Computed values

## one He atom on free-standing pristine monolayer InSe, at the maximum of the minimum-energy path through the sheet
r2SCAN+rVV10 results
widening of the opening (mean in-plane move of the nearest In atoms away from the guest): 0.09 Å
widening of the opening (mean in-plane move of the nearest Se atoms away from the guest): 0.13 Å

## one Ar atom on suspended single-layer hexagonal BN containing a two-fused-ring (ten-atom) vacancy with 8 edge atoms each passivated by a single H, permeation TS, relaxed defect asymmetric about the sheet plane, one side designated upper
r2SCAN+rVV10 results
widening of the opening (mean in-plane move of the nearest H atoms away from the guest): 0.12 Å